Simulation summary

Task: estimate the r²SCAN on HSE06 geometries result for Sn on Hf's site next to W on Hf's site in monoclinic HfO2 (P21/c) (charge +1, spin 1/2, about C1 symmetry, nucleus: Sn with 6 O at 2.02 to 2.17 Å, part of the defect, 3.65 Å from the atom with the most spin).
Answer: net spin within the atom's Voronoi cell 0.002 electrons

Q: What does DD-PBE0 on HSE06 geometries give for Sc on Si's site next to vanadium (V, which isn't a vacancy) on Si's site in 4H-SiC (P63mc) (4H polytype, charge -1, spin 1/2, on the quasi-cubic site of Si and the quasi-cubic site of Si, about C1 symmetry, nucleus: Si with 4 C at 1.87 to 1.90 Å, 3.05 Å from the atom with the most spin, mean of 2 alike)?
A: The net spin within the atom's Voronoi cell is 0.008 electrons.

Task: estimate the r²SCAN on HSE06 geometries result for a complex of a hydrogen interstitial defect and a niobium atom occupying a zirconium lattice site in baddeleyite (zirconium dioxide) (charge +1, spin 1/2, about C1 symmetry, nucleus: Zr with 7 O at 2.05 to 2.26 Å, 3.54 Å from the atom with the most spin).
Answer: net spin within the atom's Voronoi cell 0.005 electrons

Q: What does r²SCAN on HSE06 geometries give for a chromium atom occupying a tin lattice site in rutile tin dioxide (charge +2, spin 1, about C2v symmetry, nucleus: Sn with 6 O at 2.02 to 2.24 Å, 3.58 Å from the atom with the most spin, mean of 2 alike)?
A: The net spin within the atom's Voronoi cell is 0.001 electrons.

Task: estimate the DD-PBE0 on HSE06 geometries result for a complex of a phosphorus atom occupying a silicon lattice site and a phosphorus atom occupying a silicon lattice site in sinoite (disilicon dinitride oxide) (charge +1, spin 1/2, about C1 symmetry, nucleus: P with 3 N at 1.66 to 1.67 Å, part of the defect and with the most spin) (remark: this charge is never the stable one).
Answer: net spin within the atom's Voronoi cell 0.477 electrons

Task: estimate the HSE result for interstitial Mg in diamond cubic Si (Fd-3m) (charge +1, spin 1/2, about Td symmetry, nucleus: Si with 4 Si at 2.34 to 2.35 Å, 4.84 Å from the atom with the most spin, mean of 4 alike) (remark: probably depends on the cell's size; sensitive to the k-mesh).
Answer: net spin within the atom's Voronoi cell 0.027 electrons, s-projected spin magnetization within the atom's PAW sphere 0.007 electrons and p-projected spin magnetization within the atom's PAW sphere 0.007 electrons

Task: estimate the HSE result for a complex of an yttrium atom occupying a hafnium lattice site and a nitrogen atom occupying an oxygen lattice site in ordered Hf₀.₅Zr₀.₅O₂ (Pc, No. 7) (polar orthorhombic phase, Hf and Zr in alternate (001) planes, charge +3, spin 1/2, on the O site with 2 Hf and 1 Zr at a mean 2.11 Å, about C1 symmetry, nucleus: Y with 7 O at 2.09 to 2.77 Å and 1 N at 2.34 Å, part of the defect, 2.34 Å from the atom with the most spin).
Answer: net spin within the atom's Voronoi cell 0.020 electrons, s-projected spin magnetization within the atom's PAW sphere 0.001 electrons, p-projected spin magnetization within the atom's PAW sphere 0.013 electrons, d contribution to the site's PAW-sphere spin magnetisation 0.021 electrons and Nf↑ − Nf↓ in the atom's PAW sphere 0.005 electrons

Task: estimate the HSE result for Al on Si's site next to F on O's site in HfSiO4 (I41/amd) (charge -1, spin 1/2, about Cs symmetry, nucleus: Si with 4 O at 1.60 to 1.63 Å, 3.6 Å from the atom with the most spin) (remark: this charge is never the stable one).
Answer: net spin within the atom's Voronoi cell 0.009 electrons, p-projected spin magnetization within the atom's PAW sphere 0.003 electrons and d contribution to the site's PAW-sphere spin magnetisation 0.003 electrons